First-principles data

We ran r2SCAN+rVV10 with HSE06 band edges on Mo0.5W0.5Se2 on WTeSe (remark: this method failed a lab check: barrier for holes) and found that its VBO (WTeSe relative to Mo0.5W0.5Se2) is 0.0449 eV.